Simulation summary

At the r²SCAN level, Cr-on-Ga substitution at the As-core perfect 60° dislocation of gallium arsenide in F-43m (Burgers vector 1/2⟨110⟩, line along ⟨110⟩, glide plane (111), core structure: glide set, with a 5/7 ring and a single period, one defect per 16.0 Å of line) shows a distance from Cr to its nearest atom (in the bulk, charge -1) of 2.46 Å, a Löwdin charge of Cr (in the bulk, charge -1) of 0.86 e and a Hirshfeld moment of Cr (in the bulk, charge -1) of 3.57 μB.